Task: estimate the r2SCAN+rVV10 result for F-substituted a-HfO<sub>2</sub>, 3.3 of the initial 6.7 OH per nm² exchanged for F (A = 1.20 nm² per surface cell) (remark: a rebuilt layer, which a real surface needn't reach; one patch of a glass that a learned potential made).
Answer: number of severed backbonds in the slab cell 3